Computed values

Calculations on near-interfacial V_O defect with one H atom added, a-HfO2 on a-SiO2 (1.2 Å into the amorphous HfO2 from interface 1) with r²SCAN (remark: one site in one model; includes a wider rearrangement of the stack; its rebonding leaves an atom further out short of a bond; its depth differs with its charge; not checked against measurements) yield a binding energy (positive if bound) relative to a free H atom (Fermi level at the CBM of amorphous HfO2) of 3.58 eV.
With harmonic transition-state theory on r²SCAN+rVV10//rev-vdW-DF2, we obtain for the surface reaction BF3_ads → BF2_ads + F_ads on single-crystal W(110) (remark: the same calculation in rev-vdW-DF2 missed its lab check on barriers) a log10 of the forward rate constant in s⁻¹ (200 °C) of 9.0, a log10 of the forward rate constant in s⁻¹ (300 °C) of 9.7, a log10 of the forward rate constant in s⁻¹ (400 °C) of 10.2, a log10 of the backward rate constant in s⁻¹ (300 °C, per site at unit coverages) of 10.4 and a log10 of the reaction probability per collision from the gas (300 °C) of 0.0.
With RPA@PBEsol//r²SCAN+rVV10, we obtain for InMe3 adsorbed on β-Si3N4(0001) with 6.0 NH2 and 6.0 NH per nm² (coverage 0.67 per nm², intact) (remark: not checked against measurements) an adsorption energy (negative if bound) of -0.88 eV.
With LAK on r²SCAN geometries, we obtain for an O atom (bonded to 1 In, 1 Ga and 1 Zn; 3.90 Å from the defect) at interstitial H (charge +1; as a hydroxyl; nearest metals Ga at 2.3 Å, In at 2.7 Å, In at 2.8 Å, Ga at 2.8 Å and In at 3.0 Å) in non-crystalline InGaZnO4 (remark: such values missed their lab check; a learned potential made the glass) a quadrupole coupling C_Q of ¹⁷O of 4.29 MHz.
Calculations on a surface C atom (bonded to 3 H, and to C of the adsorbate; 1.4 Å below the adsorbate-free surface's top heavy atom) beside reacted HCOOH (turned into C2H5O2 (with CH3 from the slab, on Si)) on α-cristobalite SiO2(101) surface with 2.4 OSi(CH3)3 and 2.4 OH groups per nm² (coverage 0.61 per nm²) with r²SCAN ΔSCF on r²SCAN+rVV10 geometries (remark: its lab check passed, but had no case like this; one of several forms of this termination; other products may be lower) yield a core-level C 1s binding energy (from the vacuum level of the adsorbate-free surface, calibrated to one measured line) of 289.45 eV.
Calculations on Ru substituting for Ni at the Σ9 (221)[1-10] symmetric tilt grain boundary in CsCl-type NiAl (one solute atom per 0.74 nm²) with r²SCAN (remark: not checked against measurements) yield a segregation energy from a substitutional site in bulk NiAl (negative if bound) (most stable site) of 0.07 eV.
Calculations on a two-atom system of uncharged Se and Mo in free space (lowest electronic state found, the interaction energy over the bare nuclei's repulsion) with scalar-relativistic r²SCAN (remark: not checked against measurements) yield a screening function (2.2 Å apart) of -0.000340.
With RPBE//r²SCAN+rVV10, we obtain for the reaction SiMe3(NMe2) → SiMe3* + NMe2* (SiMe3(NMe2) = (dimethylamino)trimethylsilane) on clean CoSi2(111) whose top three atomic planes are Si, Co and Si, in that order (1.10 nm² cell) (remark: r2SCAN+rVV10 missed its lab check on barriers) an activation barrier (from the adsorbed state) of 1.50 eV and a transition-state energy (relative to the separated reactants) of 1.95 eV.
With r²SCAN, we obtain for an O atom (bonded to 4 In; 2.99 Å from the defect) at an O vacancy (charge 0; the missing O was bonded to 3 In and 1 Zn; nearest metals In at 1.8 Å, Zn at 1.8 Å, In at 2.5 Å, In at 3.1 Å and Zn at 3.6 Å) in amorphous indium gallium zinc oxide with an atomic ratio of In:Ga:Zn = 4:2:3 (remark: such values missed their lab check; a learned potential made the glass) a quadrupole coupling C_Q of ¹⁷O of -3.18 MHz and a field-gradient asymmetry η of 0.36.
Calculations on orthorhombic Pt2YSi (space group Pnma, no. 62) (r2SCAN structure, axes c < b < a) with GGA-PBEsol yield a product ρλ of resistivity and mean free path (constant mean free path, along a) of 34.3 ×10⁻¹⁶ Ω m², a product ρλ of resistivity and mean free path (constant mean free path, along b) of 20.1 ×10⁻¹⁶ Ω m², a product ρλ of resistivity and mean free path (constant mean free path, along c) of 21.3 ×10⁻¹⁶ Ω m² and a product ρλ of resistivity and mean free path (constant mean free path, from the conductivity's mean over directions) of 23.9 ×10⁻¹⁶ Ω m².
Calculations on the gas-phase reaction Ru(C2H5)Cp(CO)2 + cyclo[NHSiH2NHSiH2] → Ru(NHSiH2NHSiH2CH2CH3)Cp(CO)2 (second reactant: a molecular model of a silazane ring of two Si; surface modeled: silicon nitride) with r²SCAN-D4//ωB97X-D3(BJ) (remark: not checked against measurements; a structure keeps a stray imaginary mode) yield a reaction enthalpy at 298 K of -24.5 kJ/mol.
With DD-r²SCAN, we obtain for interstitial Ru in monoclinic HfO2 (space group P21/c) (net spin 2 μB at charge +2 and 1 μB at charge +1) (remark: the spin is unsure) a transition level above valence band (+2/+1) of 3.20 eV and a transition level below conduction band (+2/+1) of 3.38 eV.
Calculations on the reaction [C12H28NSi]* + Hf(NMe2)4 → NMe2* + [C12H28NSi]Hf(NMe2)3* (Hf(NMe2)4 = tetrakis(dimethylamido)hafnium) at a full inhibitor layer of (dimethylamino)dimethyl(octyl)silane (bound by SiMe2(nOct)(NMe2) → SiC12H28N* + ½ H2; 1.3 per nm²) on Cu(111) (clean surface) (1.48 nm² cell, gas at 10 Pa) with transition-state theory on optB88-vdW//r²SCAN+rVV10 (remark: not checked against measurements; an unconfirmed saddle; the product can fall back, so it assumes a further step that takes 1 s; with estimated vibrations) yield a log10 of the net rate per site in s⁻¹, ignoring competing reactions (150 °C) of -21.5, a log10 of the net rate per site in s⁻¹, ignoring competing reactions (250 °C) of -20.9 and a log10 of the net rate per site in s⁻¹, ignoring competing reactions (350 °C) of -20.5.
Calculations on Mo(CH3C(O)CHC(CH2)O)(acac) adsorbed on Mo(321) (acac: acetylacetonate) with RPBE//rev-vdW-DF2 (remark: the same calculation in rev-vdW-DF2 missed its lab check) yield a formation energy (against Mo(s), CH4(g), H2O(g) and H2(g)) of 10.52 eV.
With GGA-PBEsol, we obtain for interstitial Br in bixbyite In2O3 (space group Ia-3) (in the lowest form on its migration path) (remark: a rival form or path lies close; not checked against measurements) a relaxation volume (charge +1, Fermi level at the valence band top) of 24.4 Å³ and a relaxation volume (charge +1, Fermi level at the conduction band bottom) of 29.7 Å³.
With ωB97M-V with measured sublimation enthalpies and rev-vdW-DF2's formation energy of the solid, we obtain for the reaction 7/6 [Al(N(CH3)2)3]2(g) + TiCl4(g) → TiAl(s) + 4/3 AlCl3(g) + 7/2 HN(CH3)2(g) + 7/2 CH3NCH2(g) (remark: this method missed its lab check) a reaction enthalpy at 298 K of 7.24 eV.
Calculations on the etch step *RhBr + *Br → RhBr2(g) (the Rh is an adatom, and takes Br from the terrace) on Br-covered Rh(111) (4.0 Br atoms per nm² on the terrace) (0.99 nm² cell) with rev-vdW-DF2//r²SCAN+rVV10 (remark: not checked against measurements; a higher saddle may lie on the way; another form of the site takes a further ligand with no barrier; its electronic state is in doubt; r2SCAN+rVV10's magnetism here may be an artefact; the open-shell product is less sure) yield an overall barrier (largest rise from any state to a later one, desorption included) of 4.44 eV.
Calculations on antimony vacancies in cubic AlSb (charge +3, no free-carrier scattering) with HSE06 (partly with r²SCAN force constants) + T-matrix and Boltzmann transport (remark: the same calculation in r2SCAN missed its lab check on dopants that give free carriers; the defect's scattering is probably a little low; a lower structure may have been missed; this charge state may not be the stable one) yield a threshold defect concentration (lowering the lattice thermal conductivity at 300 K by 10%) of 1.4e+18 cm⁻³ and a threshold defect concentration (lowering the lattice thermal conductivity at 300 K by 50%) of 1.6e+19 cm⁻³.
With a collision-limit estimate on r²SCAN-D4//PBE0-D3(BJ), we obtain for the gas-phase reaction SnH3Et → SnH3 + Et (remark: not checked against measurements) a log10 of an upper bound on the high-pressure rate constant in s⁻¹ (200 °C) of -7.7, a log10 of an upper bound on the high-pressure rate constant in s⁻¹ (300 °C) of -3.1 and a log10 of an upper bound on the high-pressure rate constant in s⁻¹ (400 °C) of 0.1.
With HSE, we obtain for F adsorbed on free-standing monolayer 1T-PtSe2 (remark: such sites, shapes and spins missed their lab check) a height of the F atom above the sheet's outer atomic plane (charge 0) of 1.49 Å, a Bader charge of the F atom (charge 0) of -0.65 e, a net spin moment (charge -1) of 0.0 μB, a distance from the F atom to its nearest neighbour, Se (charge -1) of 2.45 Å, a height of the F atom above the sheet's outer atomic plane (charge -1) of 1.27 Å and a Bader charge of the F atom (charge -1) of -0.75 e.
Calculations on Ti(OiPr)4 adsorbed on TiN(111), with a full layer of O in the places of the next N, and H on one O in three (coverage 0.62 per nm², intact) with vdW-DF2 (remark: not checked against measurements; an idealized termination) yield an adsorption energy (negative if bound) of -1.49 eV.
Calculations on SiH4 adsorbed on a free monolayer of MoSe2 (coverage 0.66 per nm², intact) with ωB97M-V//r²SCAN+rVV10 (remark: not checked against measurements) yield an adsorption energy (negative if bound) of -0.23 eV.
Calculations on dissociative electron capture by gaseous GeHBr2 to give GeBr2⁻ and atomic hydrogen with r²SCAN-D4//ωB97X-D3(BJ) (remark: not checked against measurements) yield a thermochemical threshold energy at 0 K of -0.24 eV.
With r²SCAN molecular dynamics, we obtain for one impact of a neutral 50 eV Ar atom on bare Si(100) p(2x2) slab with tilted dimers (incident at 30° from the normal, on a line that passes 0.40 Å from Si 0.7 Å below the top and 1.33 Å from Si 1.4 Å below the top, slab at 0 K, depths below the host's highest atom, negative above it) (remark: the slab is thin for this impact; one trajectory, not a mean) a depth of the projectile (at 0.8 fs) of -3.29 Å, a depth of the projectile (at 5 fs) of -2.73 Å, a depth of the projectile (at 9.2 fs) of -2.16 Å, a depth of the projectile (at 13.4 fs) of -1.60 Å, a depth of the projectile (at 17.6 fs) of -1.04 Å and a depth of the projectile (at 22.2 fs) of -0.50 Å.
With r²SCAN, we obtain for interstitial O at the Σ11 (113)[1-10] symmetric tilt grain boundary in L12 Al3Sc (0.9 solute atoms per nm²) a shortest O-Al distance of 1.83 Å, a shortest O-Sc distance of 2.12 Å, a Bader charge of the O solute of -1.75 e and an expansion normal to the boundary, relative to the clean one of 0.05 Å.
Calculations on H_O (one H on an O site) in amorphous In-Ga-Zn oxide with In:Ga:Zn = 1:2:1 (mean over 4 sites with 1 In + 1 Ga + 1 Zn around the site) with HSE (remark: a learned potential made the glass; not checked against measurements; leaves out levels buried in the valence band; some of its traps are shallow in r2SCAN, and may ionise in a larger cell) yield a filled Kohn-Sham defect level relative to the conduction band minimum (charge -1) of -0.96 eV.
Calculations on a Zn atom (bonded to 4 O; 3.80 Å from the defect) at interstitial H (charge -1; as a hydroxyl; nearest metals Ga at 2.4 Å, Zn at 2.5 Å, In at 3.1 Å, Ga at 3.4 Å and Zn at 3.7 Å) in amorphous In-Ga-Zn oxide (In:Ga:Zn = 1:3:2) with LAK on r²SCAN geometries (remark: such values missed their lab check; a learned potential made the glass; it may ionize in a larger cell; metals trap two of the electrons, and in HSE06 such forms are almost never as stable as charge +1) yield a quadrupole coupling C_Q of ⁶⁷Zn of -27.5 MHz.
Calculations on the gas-phase dissociative electron attachment e⁻ + nBuSH → CH3CH2CH2CH2S⁻ + H (parent molecule: 1-butanethiol) with CCSD(T)//ωB97X-D3(BJ) (remark: not checked against measurements) yield a thermochemical threshold energy at 0 K of 1.71 eV.
With ωB97M-V/SMD//B3LYP-D4 with 12 explicit outer waters, we obtain for the aqueous half-reaction [Cu(CH2N5)(H2O)5]⁺ + e⁻ ⇌ [Cu(CH2N5)(H2O)] + 4 H2O (ligand, in any protonation state: 5-aminotetrazolate) (remark: the method's mean absolute error on like measurements is 0.19 V; a structure keeps a stray imaginary mode) a standard reduction potential vs SHE of 0.23 V.
Calculations on hydrogen interstitial (H_i) in a-In-Ga-Zn-O with In:Ga:Zn = 1:1:2 (162-atom sample no. 4, Fermi level at the conduction band minimum, against ½H2) with HISS (remark: a learned potential made the glass; not checked against measurements) yield a formation energy at the most stable site (charge +1) of -0.95 eV and a formation energy at the most stable site (charge -1, counting only the hydride at -1) of 0.13 eV.
Calculations on the reaction CHCCHCCH* + O* → CHCCHCC* + OH* on Ru(0001) with rev-vdW-DF2 (remark: this method missed its lab check) yield an activation barrier from the separately adsorbed reactants of 1.80 eV.
With r²SCAN, we obtain for Ta_i diffusion in diamond-cubic Ge (space group Fd-3m, no. 227) (path: the lowest for long-range travel, charge +2) (remark: this method missed its lab check) a lowest principal value of the saddle's elastic dipole less the ground state's orientation average (positive if it expands the crystal) of 5.7 eV, a middle principal value of the saddle's elastic dipole less the ground state's orientation average (positive if it expands the crystal) of 5.7 eV and a highest principal value of the saddle's elastic dipole less the ground state's orientation average (positive if it expands the crystal) of 8.4 eV.